According to HSE06 hybrid DFT, Os2Se5 [C2/m, no. 12] has a ΔE_f of 0.18 eV/atom.